DFT results

When one impact of a neutral 50 eV Ar atom on bare Mo(110) (incident along the normal, aimed at a point 0.1 Å from the middle of the widest gap between the top atoms, on a line that passes 1.56 Å from Mo at the top and 1.72 Å from Mo at the top, slab at 0 K, depths below the host's highest atom, negative above it) is calculated with r2SCAN molecular dynamics (remark: one trajectory, not a mean), the kinetic energy of the projectile (at 0.8 fs) is 50.03 eV, the kinetic energy of the projectile (at 5 fs) is 49.98 eV, the kinetic energy of the projectile (at 9.2 fs) is 49.60 eV, the kinetic energy of the projectile (at 13.4 fs) is 48.40 eV, the kinetic energy of the projectile (at 17.7 fs) is 44.45 eV and the kinetic energy of the projectile (at 22.4 fs) is 33.79 eV.

We ran r2SCAN on the H–Nb complex (H<sub>i</sub>–Nb<sub>W</sub>) in 2H-WS<sub>2</sub> (2H polytype, at the measured lattice, charge 0, C2v symmetry, local vibrational mode: the highest of 5) and found that its harmonic wavenumber is 1618 cm-1 and its harmonic wavenumber (D in place of the defect's H) is 1147 cm-1.